{"formula": "tBuOH adsorbed on hydroxylated monoclinic HfO2(-111), with 2.3 terminal OH and 2.3 bridging OH per nm²", "case": "coverage 0.76 per nm², intact", "xc": "r2SCAN+rVV10", "deformation energy of the surface [eV]": 0.33, "deformation energy of the adsorbate [eV]": 0.07, "interaction energy of the deformed adsorbate and surface [eV]": -1.87, "nonlocal dispersion term of the adsorption energy [eV]": -0.40}
{"formula": "reaction TiCpCl3* → Ti(cyclo[CCHCHCHCH])Cl3* + H* on Al-terminated γ-TiAl(110)", "xc": "RPBE//rev-vdW-DF2", "remark": "may include the slab's own magnetism", "activation barrier from the adsorbed reactant [eV]": 1.73, "energy of the transition state relative to the gas-phase reactant [eV]": 1.52}
{"formula": "isolated neutral Na–Zr atom pair", "case": "lowest electronic state found, spin-unrestricted", "xc": "scalar-relativistic r2SCAN", "expectation value of S² (1.8 Å apart)": 3.85, "expectation value of S² (2 Å apart)": 3.86, "expectation value of S² (2.2 Å apart)": 3.88, "expectation value of S² (2.4 Å apart)": 3.91, "expectation value of S² (2.6 Å apart)": 3.97, "expectation value of S² (2.8 Å apart)": 4.04}
{"formula": "a single Cu adatom at a close-packed step, with Mg in every second site of its edge, of Cu(100)", "xc": "r2SCAN+rVV10", "remark": "the adatom is metastable, as it's lower once it enters or rearranges the surface; the added element's arrangement is assumed", "distance to the nearest Cu atom (at the step's foot) [Å]": 2.37, "Bader charge (at the step's foot) [e]": -0.09, "magnitude of its Hirshfeld spin moment (at the step's foot) [μB]": 0.00}
{"formula": "amorphous InGaZnO4", "case": "In atom (neighbours O at 2.05, 2.06, 2.15 and 2.26 Å; H at 1.87 Å; nearest metal Ga at 3.10 Å; 1.87 Å from the defect) at an O vacancy holding two H (charge +1; as two H on metals; the missing O was bonded to 2 In, 1 Ga and 1 Zn; nearest metals In at 2.1 Å, Zn at 2.2 Å, Ga at 2.3 Å, In at 2.7 Å and Zn at 3.1 Å)", "xc": "DFT-r2SCAN", "remark": "a learned potential made the glass; the structure isn't a minimum in HSE06; this form is never the stable one in HSE06", "net s spin on the atom (in its PAW sphere) [electrons]": 0.003, "net p spin on the atom (in its PAW sphere) [electrons]": 0.005, "net d spin on the atom (in its PAW sphere) [electrons]": 0.001}
{"formula": "ruthenium monoaluminide (RuAl)", "sg": "Pm-3m, cubic", "case": "Li solute, rich limits set by the pure elements or spontaneous vacancies, ignoring other compounds", "xc": "PBEsol on r2SCAN geometries", "remark": "the same calculation in r2SCAN missed its lab check; this route is in doubt", "equilibrium activation energy of diffusion by Ru vacancies, from its most stable site (Ru-rich) [eV]": 3.94, "equilibrium activation energy of diffusion by Al vacancies, from its most stable site (Ru-rich) [eV]": 6.21, "equilibrium activation energy of diffusion by Ru vacancies, from its most stable site (Al-rich) [eV]": 2.69, "equilibrium activation energy of diffusion by Al vacancies, from its most stable site (Al-rich) [eV]": 9.96}
{"formula": "an isolated pair of neutral Ag and Ir atoms", "case": "lowest electronic state found, classical scattering by the repulsive part of the potential, by centre-of-mass energy", "xc": "scalar-relativistic PBE0", "remark": "not checked against measurements", "momentum-transfer cross section (at 100 eV) [Å²]": 5.30, "momentum-transfer cross section (at 300 eV) [Å²]": 3.48, "momentum-transfer cross section (at 1000 eV) [Å²]": 2.05, "momentum-transfer cross section (at 3000 eV) [Å²]": 1.17}
{"formula": "reaction cyclo[C(CH2CH3)(SiI2)CHCHCHCH]* → cyclo[C(CH2CH3)(SiI)CHCHCHCH]* + I* on Si-terminated CoSi2(111)", "xc": "rev-vdW-DF2", "remark": "not checked against measurements", "reaction energy (each species adsorbed separately) [eV]": -0.51}